RbCdAs (Pnma); r²SCAN+rVV10; density 5.63 g/cm³; energy above competing phases 41 meV/atom; cohesive energy 2.24 eV/atom